DFT results

gaseous HfF4(NH3), name: amminetetrafluorohafnium
functional: PBE0-D3(BJ)//ωB97X-D3(BJ)
remark: not checked against measurements; the ion is at best metastable
anion vertical detachment energy (the anion is in loosely held pieces): 2.44 eV

gaseous BH2(AsH3), name: (arsine)dihydridoboron
functional: ωB97M-V//ωB97X-D3(BJ)
remark: not checked against measurements
anion vertical detachment energy (the anion is rearranged): 3.24 eV